{"compound": "Al3Mo2Zn9", "space_group": "P-3m1, no. 164", "method": "DFT-r2SCAN", "plasma frequency ωp [eV]": 3.80, "√⟨v_F²⟩ [×10⁵ m/s]": 5.81, "ρ0 × λ [×10⁻¹⁶ Ω m²]": 20.9, "lowest free-carrier plasma energy [eV]": 3.75, "plasma frequency along the direction where it is highest [eV]": 3.89, "resistivity × MFP along the best axis [×10⁻¹⁶ Ω m²]": 20.0}
{"compound": "Rb3CmF8", "space_group": "I4/mmm", "method": "DFT-r2SCAN", "valence band effective density of states Nv at 300 K [cm⁻³]": 7.2e+20, "valence-band separation Ev1 − Ev2 within the VBM spin channel [eV]": 0.00, "absolute VBM↑–VBM↓ separation [eV]": 0.36}